First-principles data

We ran r2SCAN meta-GGA on a L10 TiGa(211) slab and found that its surface formation energy is 1.79 J m⁻².
When an ErNi3Si(001) slab (space group I4mm) (non-spin-polarized) is calculated with r2SCAN meta-GGA, the surface formation energy is 1.99 J m⁻².
We ran r2SCAN meta-GGA on a (100) slab of strontianite (SrCO3) (space group Pnma) and found that its surface formation energy is 0.59 J m⁻².
When the (21-34) surface of Gd3InO6 (space group R-3) is calculated with r2SCAN meta-GGA, the surface formation energy is 1.24 J m⁻².
We ran r2SCAN meta-GGA on the (10-11) surface of Tm2Mn12InSn11 (space group P-6m2) and found that its surface formation energy is 0.95 J m⁻².
When a MgPt(110) slab (space group P2_13) is calculated with r2SCAN meta-GGA, the surface formation energy is 1.37 J m⁻².
We ran r2SCAN meta-GGA on a RuTaO4(110) slab (space group I4_1md) and found that its surface formation energy is 1.53 J m⁻².
When a CsMgI3(10-10) slab (space group P6_3/mmc) is calculated with r2SCAN meta-GGA, the surface formation energy is 0.08 J m⁻².
When a Ti5P3(11-22) slab (space group P6_3/mcm) is calculated with r2SCAN meta-GGA, the surface formation energy is 1.70 J m⁻².
When a Ni7As(211) slab (space group Fm-3m) is calculated with r2SCAN meta-GGA, the surface formation energy is 2.04 J m⁻².
We ran r2SCAN meta-GGA on an antifluorite Na2O(110) slab and found that its surface formation energy is 0.60 J m⁻².
When the (001) surface of Sr2Fe4GeP3 (space group P4mm) is calculated with r2SCAN meta-GGA, the surface formation energy is 0.78 J m⁻².
We ran r2SCAN meta-GGA on a CePd2Al2(103) slab (space group P4/nmm) and found that its surface formation energy is 1.28 J m⁻².
We ran r2SCAN meta-GGA on the (110) surface of Sr5Sb2O2 (space group Ima2) and found that its surface formation energy is 0.65 J m⁻².
When a MnSiB(100) slab (space group P2_1/m) is calculated with r2SCAN meta-GGA, the surface formation energy is 2.01 J m⁻².
When a Cu2CdSiS4(110) slab (space group Pmn2_1) is calculated with r2SCAN+rVV10, the surface formation energy is 0.49 J m⁻².
When a KGeP(21-30) slab (space group P6_3mc) is calculated with r2SCAN meta-GGA, the surface formation energy is 0.50 J m⁻².
We ran r2SCAN meta-GGA on a K2SiN2(100) slab (space group Ibam) and found that its surface formation energy is 0.36 J m⁻².
We ran r2SCAN meta-GGA on a Ti3Mo3B4(011) slab (space group Amm2) and found that its surface formation energy is 3.58 J m⁻².
When a TaFeGe(210) slab (space group Pnma) (non-spin-polarized) is calculated with DFT (PBEsol), the surface formation energy is 2.32 J m⁻².
In experiments on the (110) surface of GaAs (F-43m), the surface energy is 0.86 J/m² (zinc-blende, (110) face). When a GaAs(110) slab is calculated with r2SCAN meta-GGA, the surface formation energy is 0.72 J m⁻².
When the (111) surface of Ba2NiUO6 (space group Fm-3m) is calculated with r2SCAN+U, the surface formation energy is 0.98 J m⁻².
We ran r2SCAN meta-GGA on the (10-1) surface of CaFeO3 (space group Pnma) and found that its surface formation energy is 1.28 J m⁻².
We ran r2SCAN meta-GGA on the (112) surface of V4Mn3Os (space group Pmmm) and found that its surface formation energy is 2.44 J m⁻².
When a Zr2Ru5Si3(130) slab (space group Cmc2_1) is calculated with r2SCAN meta-GGA, the surface formation energy is 2.50 J m⁻².
When a beta-Zr2N2S(0001) slab is calculated with r2SCAN+rVV10, the surface formation energy is 1.43 J m⁻².
When the (210) surface of CaGeN (space group P4/nmm) is calculated with r2SCAN meta-GGA, the surface formation energy is 0.72 J m⁻².
When a C20H4B2F10(010) slab (space group P-1) is calculated with r2SCAN+rVV10, the surface formation energy is 0.12 J m⁻².
We ran r2SCAN meta-GGA on a BaNiH4(112) slab (space group Cmcm) (non-spin-polarized) and found that its surface formation energy is 0.39 J m⁻².
We ran r2SCAN+rVV10 on a chalcopyrite LiInTe2(110) slab and found that its surface formation energy is 0.43 J m⁻².
When the (201) surface of CaSbS2Br (space group C2/m) is calculated with r2SCAN+rVV10, the surface formation energy is 0.37 J m⁻².
We ran r2SCAN meta-GGA on a Co2SiO4(001) slab (space group Imma) (remark: may be polar) and found that its surface formation energy is 1.46 J m⁻².